DFT results

Crystal; Symmetry; Functional; Formation energy per atom [eV atom⁻¹]
LiTiVO4; Pmc2_1; r2SCAN; -2.9
Ca2MnMoO6; P-1; r2SCAN+U; -2.6
LiOsWO6; P4_2nm; r2SCAN; -1.8
RuCl2F2; P2_1/c; r2SCAN+rVV10; -1.4
Mg(BH4)2; P-4n2; r2SCAN+rVV10; -0.2
Lu2HfSe4S; C2/m; r2SCAN+rVV10; -1.9
Dy2InGe2; P4/mbm; PBE; -0.7
InAlS3; R-3; r2SCANh; -1.0
Hf2VCo4NiB2; P4/mbm; r2SCAN; -0.4
LaEuCo2O6; Pmn21; r2SCAN; -2.4
RbCr2PS; I4mm; r2SCAN; -0.7
WB6; C222_1; PBE; -0.1